compound	functional	remark	result
orthorhombic Tl2BeF4(001)/tetragonal CuGaSe2(110) interface	r²SCAN+rVV10 with HSE06 band edges	-	valence band step from CuGaSe2 to Tl2BeF4 -2.19 eV; conduction band step from CuGaSe2 to Tl2BeF4 1.51 eV
rhombohedral CuRhO2(10-14)/cubic BaS(100) interface	r²SCAN+rVV10 with HSE06 band edges	-	valence band step from BaS to CuRhO2 0.396 eV; conduction band step from BaS to CuRhO2 -0.378 eV
cubic CoAl2O4(111)/rhombohedral MgTiO3(01-12) interface	r²SCAN+rVV10 with HSE06 band edges	-	valence band step from MgTiO3 to CoAl2O4 2.39 eV; conduction band step from MgTiO3 to CoAl2O4 2.21 eV
I4/mmm SrO2(001) on P42/nmc Zn3P2(001)	r²SCAN+rVV10 with HSE06 band edges	-	valence band step from Zn3P2 to SrO2 -3.68 eV; conduction band step from Zn3P2 to SrO2 -0.145 eV
Fd-3m Ge(100) on P21/c SrNb2O6(011), fit 2	r²SCAN+rVV10 with HSE06 band edges	-	valence band step from SrNb2O6 to Ge 3.45 eV; conduction band step from SrNb2O6 to Ge -0.388 eV
cubic Na2S(110)/monoclinic Y2Si2O7(010) interface	r²SCAN+rVV10 with HSE06 band edges	-	valence band step from Y2Si2O7 to Na2S 1.15 eV; conduction band step from Y2Si2O7 to Na2S -1.88 eV
tetragonal InGaAs2(001) [zincblende (100)]/tetragonal SnO(001) interface	r²SCAN+rVV10 with HSE06 band edges	-	valence band step from SnO to InGaAs2 0.0360 eV; conduction band step from SnO to InGaAs2 0.353 eV
cubic ScPtSb(100)/cubic Si(100) interface, lattice match 4	r²SCAN+rVV10 with HSE06 band edges	-	valence band step from Si to ScPtSb 0.707 eV; conduction band step from Si to ScPtSb 0.368 eV
cubic BaTe(100)/tetragonal CuInSe2(110) interface	r²SCAN+rVV10 with HSE06 band edges	-	valence band step from CuInSe2 to BaTe -0.0732 eV; conduction band step from CuInSe2 to BaTe 1.23 eV
tetragonal PrOI(001)/tetragonal CuGaSe2(110) interface	r²SCAN+rVV10 with HSE06 band edges	4f levels left out	valence band step from CuGaSe2 to PrOI -1.23 eV; conduction band step from CuGaSe2 to PrOI 1.72 eV
SnSe(010) (Cmcm)/hexagonal MoSe2(0001) interface	r²SCAN+rVV10 with HSE06 band edges	-	valence band step from MoSe2 to SnSe 0.812 eV; conduction band step from MoSe2 to SnSe -0.0998 eV
monoclinic YNbO4(010)/monoclinic Nb2O5(111) interface	r²SCAN+rVV10 with HSE06 band edges	-	valence band step from Nb2O5 to YNbO4 -0.491 eV; conduction band step from Nb2O5 to YNbO4 0.586 eV